{"compound": "Ni2GeSi", "space_group": "Pmc21", "system": "-1.5% equibiaxial strain in (001)", "method": "DFT-PBE", "density of states at the Fermi energy [states/eV per atom]": 0.280}
{"compound": "SnGe", "space_group": "P63/mmc", "system": "at 4.5 GPa", "method": "DFT (r2SCAN)", "density of states at the Fermi energy [states/eV per atom]": 0.487}
{"compound": "NbSiC2", "space_group": "P63mc", "system": "16 GPa", "method": "rVV10", "density of states at the Fermi energy [states/eV per atom]": 0.448}
{"compound": "rock-salt tantalum carbide", "system": "-1.5% axial strain in the [111] direction", "method": "DFT (LDA)", "density of states at the Fermi energy [states/eV per atom]": 0.320, "average electron speed at the Fermi level [10⁵ m/s]": 9.456}